Computed values

K3Be2F8 [R-3m]; r²SCAN; spin wave stiffness 188 meV Å²; exchange stiffness 0.42 pJ/m
Pd3Na4KF12 [Im-3, cubic]; r²SCAN; spin wave stiffness 153 meV Å²; exchange stiffness 0.22 pJ/m
CoFeY2Si2 [P-4m2, tetragonal]; r²SCAN; spin wave stiffness 3620 meV Å²; exchange stiffness 4.5 pJ/m
IrCsCl6 [R-3m, rhombohedral]; r²SCAN; spin wave stiffness 337 meV Å²; exchange stiffness 1.2 pJ/m
Ti3Ta2Co2 [C2/m]; r²SCAN; spin wave stiffness 752 meV Å²; exchange stiffness 1.6 pJ/m
ZnNi5Se8 [F-43m]; r²SCAN; spin wave stiffness 1600 meV Å²; exchange stiffness 5.4 pJ/m
V5Ru4Rh [P4/mmm]; r²SCAN; spin wave stiffness 1340 meV Å²; exchange stiffness 20 pJ/m
Ca2AlRhO6 [C2/m]; r²SCAN; spin wave stiffness 190 meV Å²; exchange stiffness 1.4 pJ/m
NiTiP [P-62m, hexagonal]; r²SCAN; spin wave stiffness 408 meV Å²; exchange stiffness 2.0 pJ/m
RuNi4Zr [F-43m, cubic]; r²SCAN; spin wave stiffness 423 meV Å²; exchange stiffness 6.0 pJ/m
V3Cr2Au [P4/mmm]; r²SCAN; spin wave stiffness 3250 meV Å²; exchange stiffness 25 pJ/m
MnCo2KCl8 [R-3, rhombohedral]; r²SCAN; spin wave stiffness 649 meV Å²; exchange stiffness 1.8 pJ/m
MnCr3 [P4/mmm, tetragonal]; r²SCAN (remark: may be wrong, to judge by measurements); spin wave stiffness 9090 meV Å²; exchange stiffness 57 pJ/m
IrGaBa2O6 [Fm-3m, cubic]; r²SCAN; spin wave stiffness 166 meV Å²; exchange stiffness 1.0 pJ/m
PdLaBa2O6 [Fm-3m, cubic]; r²SCAN; spin wave stiffness 646 meV Å²; exchange stiffness 1.6 pJ/m
OsTl3K2O6 [C2/m, monoclinic]; r²SCAN; spin wave stiffness 508 meV Å²; exchange stiffness 0.98 pJ/m
Al2NiLa3O9 [P-3m1, trigonal]; r²SCAN; spin wave stiffness 428 meV Å²; exchange stiffness 1.0 pJ/m
GaRb2Te3O12 [R-3m, rhombohedral]; r²SCAN; spin wave stiffness 634 meV Å²; exchange stiffness 0.98 pJ/m
Rh2VCa [P4/mmm, tetragonal]; r²SCAN; spin wave stiffness 785 meV Å²; exchange stiffness 3.7 pJ/m
rhombohedral NiLaO3; r²SCAN; spin wave stiffness 399 meV Å²; exchange stiffness 2.8 pJ/m
Cs2RbCdF6 [Fm-3m]; r²SCAN; spin wave stiffness 782 meV Å²; exchange stiffness 1.5 pJ/m
Pt5Pd6Rh [Immm, orthorhombic]; r²SCAN; spin wave stiffness 526 meV Å²; exchange stiffness 6.5 pJ/m
K3LiMn2Br9 [P-3m1]; r²SCAN; spin wave stiffness 180 meV Å²; exchange stiffness 1.5 pJ/m
SnCo4Zr [F-43m, cubic]; r²SCAN; spin wave stiffness 615 meV Å²; exchange stiffness 18 pJ/m